Calculated properties

ordered Sr0.8Ca0.2Te (I4/mmm, no. 139), at 300 K | r2SCAN+rVV10 | phonon frequency below which 50% of the heat is carried 55 cm-1 | phonon frequency below which 90% of the heat is carried 94 cm-1